DFT results

TiPdAl (space group P63/mmc), (10-11) surface, ending in Al over Ti by r²SCAN => electron work function 3.98 eV
monoclinic Mg₂Ge₃O₈ (space group #12), Fe_{Mg} center by r2SCAN with HSE06 band edges => free-to-bound emission linewidth at room temperature (hole capture in charge state 0) 0.64 eV
La2Y3Si4 (space group P21/c), (010) surface, ending in LaY over Si by r²SCAN => isotropic surface stress f (tensile positive) 1.0 N/m
β-lithium orthotantalate (space group #15), Taᵢ center by HSE06 => donor level (+/0) above Ev 4.97 eV, donor level (+/0) below Ec 1.24 eV
gallium phosphide (GaP), Te_{P}–O_{P} by r²SCAN => ΔE relative to the closest pair (lowest found, q = +2, d = 5.45 Å) 0.10 eV
orthorhombic Ba₄MgSi₂N₆ (space group #70), v_{Ba} center, at (x, y, z) = (0.12, 0.12, 0.47), Wyckoff 16g by r2SCAN with HSE06 band edges (remark: further charges may be stable) => FWHM at room temperature of the luminescence from electron capture by a centre of charge -1 0.51 eV
LaY(AsO4)2 (space group I-4), (101) surface, ending in Y over O, from the bulk band edges by r²SCAN => VBM depth below vacuum 6.64 eV
GaAl2P3 (space group Cc), (101) surface, ending in GaAl2P3 over GaAl2P3, from the bulk band edges by HSE06 => CBM depth below vacuum 3.79 eV
pyrite-type rhodium diselenide, (1 0 0)-oriented surface, outermost layer Se, subsurface Rh by r²SCAN => electron work function 4.80 eV
orthorhombic ZrNiH₃ (space group #63), Ni/Zr site exchange, charge: 0 by r²SCAN (remark: ends as another defect, in which an exchanged atom lies far from the site that it was given) => energy required to interchange two atoms on nearby lattice sites 5.09 eV
KCN (space group Pmmn), (100) surface, ending in KCN over KCN, from the bulk band edges by r²SCAN => VBM depth below vacuum 6.38 eV
tetragonal CaCo₂Ge₂ (space group #139) by r²SCAN => magnetization M 0.00 μB/atom
Ba2GeSb4S10 (space group P42/mbc), N on S's site, site 16i at 0.02 0.15 0.35 by r2SCAN+rVV10 with HSE06 band edges (remark: further charges may be stable) => transition level (+/−) above Ev 0.36 eV, transition level (+/−) below Ec 1.50 eV
tetragonal MgZn₂BeO₄ (space group #121), (1 0 2)-oriented surface, outermost layer O, subsurface MgZn₂BeO₂ by r²SCAN => outward displacement of the outermost O atoms relative to the slab centre -0.04 Å
monoclinic AgGaTeSe (space group #9), (1 1 1̄)-oriented surface, outermost layer Se, subsurface Ga, from the bulk band edges by HSE06 => CBM depth below vacuum 4.45 eV
monoclinic HZO (HfZrO₄) (space group #7), v_{O}–La_{Hf}, ordered mixed crystal by HSE06 (remark: the host may rearrange around La_Hf(+2)) => binding energy Eb for Fermi level at the host's own trapped hole's level (positive if bound) 0.59 eV
hexagonal diamond silicon (space group #194), (0001)-oriented surface, outermost layer Si, subsurface Si by r²SCAN => surface formation energy 1.85 J m⁻² [measured: Si (Fd-3m): surface energy = 1.24 J/m²]
orthorhombic barium hexafluorohafnate (BaHfF₆) (space group #67), v_{Ba}⁰ center, in the barium-rich limit by r²SCAN => ΔEf without atomic relaxation 15.85 eV, variation of the total magnetic moment 2 Bohr magnetons
zircon-type yttrium arsenate (space group #141), Hᵢ center by HSE06 => transition level (+/−) above Ev 4.18 eV, transition level (+/−) below Ec 1.93 eV
monoclinic HfO2 (space group P21/c), F on O's site next to Mg on Hf's site by r²SCAN (remark: the host may rearrange around F_O–Mg_Hf(+1)) => binding energy Eb for (F_{O}-Mg_{Hf})⁺ from F_{O}⁺ + Mg_{Hf}⁰ (positive if bound) 0.52 eV
perovskite barium stannate, v_{Sn} center by r2SCAN with HSE06 band edges => zero-phonon line for hole capture in charge state 0 1.32 eV, Franck-Condon shift dFC for capture of a hole by a center of charge 0 0.80 eV, mean phonon energy ħω for hole capture at q = 0 20 meV, lower bound on the Huang–Rhys factor S for hole capture in charge state 0 39.8, classical barrier height Eb for nonradiative h⁺ capture at q = 0 0.08 eV, free-to-bound emission peak (radiative hole capture, initial q = 0) 0.52 eV
orthorhombic Cd₄Te₃S (space group #25), (1 0 0)-oriented surface, outermost layer Cd₂Te₂, subsurface Cd₂TeS, from the bulk band edges by r2SCAN+rVV10 => VBM depth below vacuum 5.59 eV
low quartz (silica), Fᵢ–C_{O} by HSE06 (remark: C_O–F_i(+3) can rearrange into a lower defect; C_O–F_i(+3) may not be converged; C_O–F_i can rearrange into a lower defect; the host may rearrange around C_O–F_i(+3); shallow levels aren't counted) => maximum stable defect charge q 3 e
orthorhombic dysprosium chloride (DyCl₃) (space group #63), (0 0 1)-oriented surface, outermost layer Cl, subsurface DyCl, from the bulk band edges by r2SCAN+rVV10 (remark: 4f levels left out) => CBM depth below vacuum 4.15 eV